Calculated properties

compound; space group; case; theory; remark; result
Mn2IrCo2PtGa2; P-4m2; -; r2SCAN+rVV10; -; "density of electronic states g(E) within roughly 0.4 eV on either side of the Fermi level 0.433 states/eV per atom; degree of spin polarisation around EF 23.17 %; highest spin magnetic moment among all atomic sites 3.510 Bohr magnetons"
Na2FeBr4; No. 65; Cl substituting for Br (4-fold site), 1-in-16 replacement; LDA; doubtful; calculated maximum gap around the Fermi energy 0.882 eV
CoCu; No. 166; -; PBEsol; without LO-TO splitting; top zone-centre optical mode 312 cm^-1
CsPbSe3; No. 2; -; HSE06; -; calculated electronic band gap 1.46 eV
Mg2RuH4; Cmcm; Rh substituting for Ru, 1 in 8; r2SCAN; -; "calculated maximum gap around the Fermi energy 1.060 eV; calculated electronic gap between occupied and empty levels 0.000 eV"
Sr2Rh4CuSb3; P-4m2; neutral H interstitial, 30-atom cell; HSE06; -; density of electronic states g(E) within roughly 0.4 eV on either side of the Fermi level 0.478 states/eV per atom
TaGaOCl4; No. 5; two-dimensional crystal, 2-layer slab; HISS+SOC; -; calculated electronic band gap 3.12 eV
BaSrGe3; Cmcm; (001) surface, 10.5 Å film; r2SCAN; -; E_vac − EF 2.89 eV